Simulation summary

| Compound | Symmetry | Functional | V/N [Å³/atom] |
|---|---|---|---|
| MgZnO2 (magnesium zinc oxide) | P4/nmm, tetragonal | LDA | 9.3 |